{"compound": "rhombohedral NiAg", "space_group": "R-3m", "method": "PET-OMat-S (machine-learned potential)", "softest optical mode frequency at q = 0 (negative if unstable) [1/cm]": 56.36}